Simulation summary

- glassy Fe39Co34B27: DFT-r2SCAN (remark: a learned potential made the glass) harmonic vibrational heat capacity per unit mass at 500 K 0.522 kJ/(kg K), harmonic vibrational heat capacity per unit mass at 600 K 0.533 kJ/(kg K)
- glassy Fe48P21Co17B14: DFT-r2SCAN (remark: a learned potential made the glass) harmonic vibrational heat capacity per unit mass at 500 K 0.525 kJ/(kg K), harmonic vibrational heat capacity per unit mass at 600 K 0.534 kJ/(kg K)
- amorphous W68Al14B12Zr6: DFT-r2SCAN (remark: a learned potential made the glass) harmonic vibrational heat capacity per unit mass at 100 K 0.107 kJ/(kg K), harmonic vibrational heat capacity per unit mass at 150 K 0.134 kJ/(kg K), harmonic vibrational heat capacity per unit mass at 200 K 0.149 kJ/(kg K), harmonic vibrational heat capacity per unit mass at 250 K 0.159 kJ/(kg K), harmonic vibrational heat capacity per unit mass at 300 K 0.165 kJ/(kg K), harmonic vibrational heat capacity per unit mass at 400 K 0.172 kJ/(kg K)
- Sb37Se33Ge30 glass: r²SCAN+rVV10 (remark: a learned potential made the glass) harmonic vibrational heat capacity per unit mass at 100 K 0.198 kJ/(kg K), harmonic vibrational heat capacity per unit mass at 150 K 0.230 kJ/(kg K), harmonic vibrational heat capacity per unit mass at 200 K 0.245 kJ/(kg K), harmonic vibrational heat capacity per unit mass at 250 K 0.253 kJ/(kg K), harmonic vibrational heat capacity per unit mass at 300 K 0.258 kJ/(kg K), harmonic vibrational heat capacity per unit mass at 400 K 0.262 kJ/(kg K)
- HfO2-TiO2-Lu2O3 glass (molar ratio 53.4:33:13.6): r²SCAN+rVV10 (remark: a learned potential made the glass) harmonic vibrational heat capacity per unit mass at 100 K 0.133 kJ/(kg K), harmonic vibrational heat capacity per unit mass at 150 K 0.200 kJ/(kg K), harmonic vibrational heat capacity per unit mass at 200 K 0.253 kJ/(kg K), harmonic vibrational heat capacity per unit mass at 250 K 0.292 kJ/(kg K), harmonic vibrational heat capacity per unit mass at 300 K 0.321 kJ/(kg K), harmonic vibrational heat capacity per unit mass at 400 K 0.358 kJ/(kg K)
- glassy Co74Mo13Sc13: DFT-r2SCAN (remark: a learned potential made the glass) harmonic vibrational heat capacity per unit mass at 500 K 0.392 kJ/(kg K), harmonic vibrational heat capacity per unit mass at 600 K 0.395 kJ/(kg K)
- Al2O3-La2O3-Sc2O3 glass (31 mol% La2O3 and 7 mol% Sc2O3, balance Al2O3): r²SCAN+rVV10 (remark: a learned potential made the glass) harmonic vibrational heat capacity per unit mass at 500 K 0.623 kJ/(kg K), harmonic vibrational heat capacity per unit mass at 600 K 0.649 kJ/(kg K)
- S39As33Se28 glass: r²SCAN+rVV10 (remark: a learned potential made the glass) harmonic vibrational heat capacity per unit mass at 500 K 0.408 kJ/(kg K), harmonic vibrational heat capacity per unit mass at 600 K 0.411 kJ/(kg K)
- Ge41Se34As25 glass: r²SCAN+rVV10 (remark: a learned potential made the glass) harmonic vibrational heat capacity per unit mass at 500 K 0.324 kJ/(kg K), harmonic vibrational heat capacity per unit mass at 600 K 0.326 kJ/(kg K)
- amorphous In55Ga17Zn17Si11 oxide: r²SCAN+rVV10 (remark: a learned potential made the glass) harmonic vibrational heat capacity per unit mass at 100 K 0.187 kJ/(kg K), harmonic vibrational heat capacity per unit mass at 150 K 0.269 kJ/(kg K), harmonic vibrational heat capacity per unit mass at 200 K 0.333 kJ/(kg K), harmonic vibrational heat capacity per unit mass at 250 K 0.380 kJ/(kg K), harmonic vibrational heat capacity per unit mass at 300 K 0.415 kJ/(kg K), harmonic vibrational heat capacity per unit mass at 400 K 0.461 kJ/(kg K)
- In2O3-ZnO-Al2O3 glass (molar ratio 43.8:43.8:12.5): r²SCAN+rVV10 (remark: a learned potential made the glass) harmonic vibrational heat capacity per unit mass at 100 K 0.187 kJ/(kg K), harmonic vibrational heat capacity per unit mass at 150 K 0.272 kJ/(kg K), harmonic vibrational heat capacity per unit mass at 200 K 0.337 kJ/(kg K), harmonic vibrational heat capacity per unit mass at 250 K 0.385 kJ/(kg K), harmonic vibrational heat capacity per unit mass at 300 K 0.420 kJ/(kg K), harmonic vibrational heat capacity per unit mass at 400 K 0.464 kJ/(kg K)
- Ta2O5-La2O3-SiO2-TiO2 glass (molar ratio 42.1:16.7:28.6:12.7): r²SCAN+rVV10 (remark: a learned potential made the glass) harmonic vibrational heat capacity per unit mass at 100 K 0.148 kJ/(kg K), harmonic vibrational heat capacity per unit mass at 150 K 0.215 kJ/(kg K), harmonic vibrational heat capacity per unit mass at 200 K 0.267 kJ/(kg K), harmonic vibrational heat capacity per unit mass at 250 K 0.307 kJ/(kg K), harmonic vibrational heat capacity per unit mass at 300 K 0.337 kJ/(kg K), harmonic vibrational heat capacity per unit mass at 400 K 0.379 kJ/(kg K)